Computed values

## methylated amorphous SiO₂ with 2.8 Si-CH₃/nm² and 1.4 OH/nm² (model of SiOCH), reaction O-H* + TiI4 → O-TiI3* + HI, 1.45 nm² periodic slab model
optB88-vdW//r²SCAN+rVV10 results
remark: not checked against measurements; one patch of a glass that a learned potential made; the slab may have a lower form
reaction energy from the separated reactants to the adsorbed products: -0.91 eV
reaction energy from the separated reactants to the separated products: -0.62 eV
desorption energy E_des of the gas-phase product: 0.28 eV